Computed values

r2SCAN+rVV10 predicts that C₁₂H₁₀Cl₂N₂S₂ (#9) has a number of electrons in occupied 3p states per S atom of 3.9, a centroid of the occupied S 3p PDOS (E_VBM = 0) of -3.05 eV, a number of electrons in occupied 3p states per Cl atom of 5.1 and a centroid of the occupied Cl 3p PDOS (E_VBM = 0) of -3.81 eV.
DFT-r2SCAN predicts that RbK₂TbV₂O₈ (#164) has a number of electrons in occupied 4p states per Rb atom of 6.0, a centroid of the occupied Rb 4p PDOS (E_VBM = 0) of -8.50 eV, a number of electrons in occupied 3p states per K atom of 6.0, a centroid of the occupied K 3p PDOS (E_VBM = 0) of -11.48 eV, a number of electrons in occupied 5d states per Tb atom of 1.2 and a centroid of the occupied Tb 5d PDOS (E_VBM = 0) of -2.52 eV.
DFT-r2SCAN predicts that MgNiPtIn (#216) has a number of electrons in occupied 3d states per Ni atom of 9.1, an occupied Ni 3d band center relative to the Fermi level of -1.46 eV, a number of electrons in occupied 5d states per Pt atom of 9.2, an occupied Pt 5d band center relative to the Fermi level of -3.62 eV, a number of electrons in occupied 5s states per In atom of 1.3 and an occupied In 5s band center relative to the Fermi level of -6.76 eV.
DFT-r2SCAN predicts that Hf₂TaNi (#123) has a number of electrons in occupied 5d states per Hf atom of 3.1, an occupied Hf 5d band center relative to the Fermi level of -2.31 eV, a number of electrons in occupied 5d states per Ta atom of 4.0, an occupied Ta 5d band center relative to the Fermi level of -1.88 eV, a number of electrons in occupied 3d states per Ni atom of 8.8 and an occupied Ni 3d band center relative to the Fermi level of -2.33 eV.
r2SCAN+rVV10 gives Rb2InSnBr5 (Cmc21) a number of electrons in occupied 4p states per Rb atom of 6.0, a centroid of the occupied Rb 4p PDOS (E_VBM = 0) of -11.11 eV, a number of electrons in occupied 5s states per In atom of 1.9, a centroid of the occupied In 5s PDOS (E_VBM = 0) of -3.16 eV, a number of electrons in occupied 5p states per In atom of 1.0 and a number of electrons in occupied 5s states per Sn atom of 2.0.
r2SCAN+U gives NpO₂Cl₂ (#62) a number of electrons in occupied 6d states per Np atom of 1.7, a centroid of the occupied Np 6d PDOS (E_VBM = 0) of -3.25 eV, a number of electrons in occupied 5f states per Np atom of 3.7, a centroid of the occupied Np 5f PDOS (E_VBM = 0) of -1.81 eV, a number of electrons in occupied 2p states per O atom of 4.2 and a centroid of the occupied O 2p PDOS (E_VBM = 0) of -3.20 eV.
DFT-r2SCAN gives BaGe2F6 (C2/c) a number of electrons in occupied 5p states per Ba atom of 6.0, a centroid of the occupied Ba 5p PDOS (E_VBM = 0) of -10.82 eV, a number of electrons in occupied 4s states per Ge atom of 1.6, a centroid of the occupied Ge 4s PDOS (E_VBM = 0) of -3.68 eV, a number of electrons in occupied 4p states per Ge atom of 1.0 and a centroid of the occupied Ge 4p PDOS (E_VBM = 0) of -3.07 eV.
r2SCAN+U+rVV10 gives K3NaMn2Cl9 (P-3m1) a number of electrons in occupied 3p states per K atom of 6.0, an occupied K 3p band center relative to the Fermi level of -12.70 eV, a number of electrons in occupied 3d states per Mn atom of 5.1, an occupied Mn 3d band center relative to the Fermi level of -3.78 eV, a number of electrons in occupied 3p states per Cl atom of 5.7 and an occupied Cl 3p band center relative to the Fermi level of -2.48 eV.
r2SCAN+rVV10 gives Rb3SeF (Pm-3m) a number of electrons in occupied 4p states per Rb atom of 6.0, a centroid of the occupied Rb 4p PDOS (E_VBM = 0) of -11.07 eV, a number of electrons in occupied 4p states per Se atom of 5.4, a centroid of the occupied Se 4p PDOS (E_VBM = 0) of -0.40 eV, a number of electrons in occupied 2p states per F atom of 5.9 and a centroid of the occupied F 2p PDOS (E_VBM = 0) of -4.33 eV.
DFT-r2SCAN gives Mg₄HfPt₁₅ (#123) a number of electrons in occupied 5d states per Hf atom of 3.0, an occupied Hf 5d band center relative to the Fermi level of -3.80 eV, a number of electrons in occupied 5d states per Pt atom of 9.0 and an occupied Pt 5d band center relative to the Fermi level of -3.36 eV.
DFT-r2SCAN predicts that Sc₄Ni₇Ge₆ (#229) has a number of electrons in occupied 4p states per Ge atom of 3.1 and an occupied Ge 4p band center relative to the Fermi level of -3.80 eV.
r2SCAN+rVV10 gives Cs₂CeBi₂S₆ (#12) a number of electrons in occupied 5p states per Cs atom of 6.0, a centroid of the occupied Cs 5p PDOS (E_VBM = 0) of -8.04 eV, a number of electrons in occupied 5d states per Ce atom of 2.1, a number of electrons in occupied 4f states per Ce atom of 1.0, a centroid of the occupied Ce 4f PDOS (E_VBM = 0) of -0.89 eV and a number of electrons in occupied 6s states per Bi atom of 2.0.